First-principles data

GGA-PBEsol run on Mg2HgSe3 (space group Cc) finished: ΔE_f = -0.9 eV per atom